DFT results

We ran r²SCAN on Ta6Ir7Ge2As5 in No. 1 and found that its net magnetic moment μ is 0.00 Bohr magnetons per atom. When BeHfTe in Cmcm is calculated with r²SCAN+rVV10, the surface energy weighted by Wulff facet area fractions is 0.51 J m-2, the Wulff area ratio A_{hkl}/A_total for the dominant form is 74 %, the flatness of the equilibrium crystal shape is 5.61, the elongation of the Wulff polyhedron is 1.08, the sphericity Ψ of the equilibrium particle shape is 0.58 and the formation energy E_f of 5 nm NPs is -0.532 eV/atom.